Calculated properties

formula  system  functional  remark  log10[uptake rate on Co(0001) / uptake rate on SiO2] at 250 °C  log10[uptake rate on Co(0001) / uptake rate on SiO2] at 400 °C  log10[uptake rate on Co(0001) / uptake rate on SiO2] at 550 °C
bare Co(0001) as against amorphous SiO2 with 4.1 × 10¹⁴ OH/cm²  initial uptake of MoOCl4 with no inhibitor, 10 Pa precursor partial pressure  transition-state theory on rev-vdW-DF2//r²SCAN+rVV10 (no better than guessing on published processes)  this method missed its lab check on sticking probabilities; first steps on ideal surfaces, not a film's selectivity; one patch of a glass that a learned potential made; the slab has a lower form; this approach missed its lab check on selectivity; uptake on Co(0001) may be too high  2.3  2.9  3.2